Simulation summary

Cr-Mn-Al compound CrMnAl2 [P4/mmm, tetragonal]
functional: PET-OMat-S (machine-learned potential)
lowest optical phonon at the zone centre (negative if imaginary): 170.0 cm⁻¹

SrCdYTaO6 [F-43m, cubic]
functional: SevenNet-0 (machine-learned potential)
lowest optical phonon at the zone centre (negative if imaginary): -298.5 cm⁻¹

CaPbC2O6 [R-3, rhombohedral]
functional: MACE-MPA-0 (machine-learned potential)
lowest optical phonon at the zone centre (negative if imaginary): 45.23 cm⁻¹

carbon dioxide (CO2) [P42/mnm, tetragonal], at 1.5 GPa
functional: rVV10
lowest optical phonon at the zone centre (negative if imaginary): 122.2 cm⁻¹

Ta-Mo-Co compound TaMoCo10 [R-3, rhombohedral]
functional: SevenNet-l3i5 (machine-learned potential)
lowest optical phonon at the zone centre (negative if imaginary): 58.37 cm⁻¹

Zr-Ru-Co-Ga compound ZrRuCoGa [F-43m, cubic]
functional: PBEsol
lowest optical phonon at the zone centre (negative if imaginary): 195.9 cm⁻¹

MnNi2 [Cm]
functional: SevenNet-0 (machine-learned potential)
lowest optical phonon at the zone centre (negative if imaginary): 114.9 cm⁻¹

niobium cobalt silicide (NbCoSi) [F-43m, cubic], in the unit cell of MoCoSi
functional: SevenNet-l3i5 (machine-learned potential)
lowest optical phonon at the zone centre (negative if imaginary): 252.6 cm⁻¹

ScAsO3 [R3m, rhombohedral]
functional: LDA
lowest optical phonon at the zone centre (negative if imaginary): 162.9 cm⁻¹
mean electronic relative permittivity: 4.150
long-wavelength refractive index (mean over directions): 2.037
birefringence (extraordinary less ordinary index): -0.139

niobium ruthenium platinum silicide (Nb4Ru3PtSi8) [I-42m, tetragonal]
functional: PET-OMat-S (machine-learned potential)
lowest optical phonon at the zone centre (negative if imaginary): 31.20 cm⁻¹

Co2NiPtAl4 [Pmm2]
functional: r²SCAN
remark: doubtful
lowest optical phonon at the zone centre (negative if imaginary): 94.26 cm⁻¹

molybdenum chromium carbide (MoCr2C) [Cmcm, orthorhombic]
functional: PET-OMat-S (machine-learned potential)
lowest optical phonon at the zone centre (negative if imaginary): 154.9 cm⁻¹

cesium sodium sulfide (CsNa3S2) [P-4m2, tetragonal]
functional: PBEsol
lowest optical phonon at the zone centre (negative if imaginary): -26.99 cm⁻¹

Ru-Ga compound Ru3Ga [Fm-3m, cubic]
functional: PBEsol
lowest optical phonon at the zone centre (negative if imaginary): 182.9 cm⁻¹

Mg-Co-Zn compound MgCo4Zn3 [P4/mmm, tetragonal]
functional: MACE-MPA-0 (machine-learned potential)
remark: doubtful: it relaxed to a cell whose proportions differ from the given one's by over 8%
lowest optical phonon at the zone centre (negative if imaginary): -34.44 cm⁻¹

cobalt copper gallium antimonide (Co2Cu2GaSb) [P-6m2, hexagonal]
functional: MACE-MPA-0 (machine-learned potential)
lowest optical phonon at the zone centre (negative if imaginary): -82.83 cm⁻¹

Mg2SbN3 [C2/c, monoclinic]
functional: SevenNet-l3i5 (machine-learned potential)
lowest optical phonon at the zone centre (negative if imaginary): 128.6 cm⁻¹

Os-Co-Sn compound OsCoSn4 [I422, tetragonal]
functional: PET-OMat-S (machine-learned potential)
lowest optical phonon at the zone centre (negative if imaginary): 68.15 cm⁻¹

lithium rhenium bromide (Li2ReBr6) [P-31m, trigonal]
functional: rVV10
remark: not the ground state
lowest optical phonon at the zone centre (negative if imaginary): 56.28 cm⁻¹

CuAu5In2 [Pmm2]
functional: MACE-MPA-0 (machine-learned potential)
lowest optical phonon at the zone centre (negative if imaginary): 35.75 cm⁻¹

potassium thorium sulfide (K4ThS4) [C2/m, monoclinic]
functional: SevenNet-l3i5+D3(BJ) (machine-learned potential)
lowest optical phonon at the zone centre (negative if imaginary): 69.64 cm⁻¹

cesium indium iodide (CsIn4I5) [R-3m, rhombohedral]
functional: PET-OMat-S (machine-learned potential)
lowest optical phonon at the zone centre (negative if imaginary): 20.56 cm⁻¹

potassium dysprosium telluride (KDyTe2) [R-3m, rhombohedral]
functional: MACE-MPA-0 (machine-learned potential)
lowest optical phonon at the zone centre (negative if imaginary): 77.84 cm⁻¹

YbCu2 [Fd-3m]
functional: PBEsol
lowest optical phonon at the zone centre (negative if imaginary): 74.85 cm⁻¹

Mg2SnS4 [I-42m]
functional: BLYP+D3(BJ)
lowest optical phonon at the zone centre (negative if imaginary): 109.1 cm⁻¹

C20H8N2S4 [P21, monoclinic], at 6 GPa
functional: PET-OMAD-S+D3(BJ) (machine-learned potential)
lowest optical phonon at the zone centre (negative if imaginary): 31.74 cm⁻¹

Al4P3As [R3m, rhombohedral]
functional: r²SCAN
lowest optical phonon at the zone centre (negative if imaginary): 74.59 cm⁻¹
mean electronic relative permittivity: 7.532
long-wavelength refractive index (mean over directions): 2.744
birefringence (extraordinary less ordinary index): 0.001

BaFe2SnO6 [P4/mmm]
functional: rigid-ion Morse (force field)
lowest optical phonon at the zone centre (negative if imaginary): -163.3 cm⁻¹

tin indium nitride (Sn3InN) [Pm-3m, cubic]
functional: PET-OMAD-S (machine-learned potential)
lowest optical phonon at the zone centre (negative if imaginary): -155.3 cm⁻¹

Hf-Al compound Hf2Al [I4/mmm, tetragonal]
functional: PBEsol
lowest optical phonon at the zone centre (negative if imaginary): 127.9 cm⁻¹

CuBaOH [P4/nmm, tetragonal]
functional: MACE-MPA-0 (machine-learned potential)
lowest optical phonon at the zone centre (negative if imaginary): -561.0 cm⁻¹

Ca-Pd-Ag compound CaPdAg [Imma, orthorhombic]
functional: PBEsol
lowest optical phonon at the zone centre (negative if imaginary): 69.22 cm⁻¹